| Formula | Symmetry | Functional | Remark | Highest zone-center phonon frequency [cm-1] |
|---|---|---|---|---|
| VNb4C5 | C2/m, #12 | MACE-MPA-0 (machine-learned potential) | without LO-TO splitting | 659 |